{"compound": "K2RuCl4Br2", "space_group": "I4/mmm", "method": "vdW-DF-C09", "calculated band gap [eV]": 0.00}
{"compound": "C₃Lu₂N₆", "space_group": "R32", "system": "germanium substituting for nitrogen (Ge_N), site fraction 1/18", "method": "DFT (r2SCAN)", "substitution energy [eV]": 4.42}
{"compound": "Al₄PdY₅", "space_group": "P4/mmm", "method": "DFT (r2SCAN)", "volume [Å³/atom]": 23.0}
{"compound": "Au₂Y₃Zn (110) surface", "space_group": "P4/mmm", "system": "t_film = 5.0 Å", "method": "HSEsol", "remark": "doubtful: it includes the strain energy of another functional's geometry", "surface energy [J/m2]": 1.19}
{"compound": "BiF₃ (0001) surface", "space_group": "P-3c1", "system": "t_film = 3.6 Å", "method": "DFT (LDA)", "electron affinity [eV]": 5.28}
{"compound": "Rb₄SSe", "space_group": "R-3m", "method": "hybrid DFT (HSE06)", "calculated widest gap near the Fermi level [eV]": 2.745, "calculated gap between filled and empty levels [eV]": 2.745}
{"compound": "LaOSn (100) surface", "space_group": "P4/nmm", "system": "t_film = 6.1 Å", "method": "DFT (LDA)", "work function [eV]": 2.86}
{"compound": "AgSSb (100) surface", "space_group": "Pnma", "system": "t_film = 12.3 Å", "method": "r2SCAN+D3(BJ)-ATM", "electron affinity [eV]": 4.36}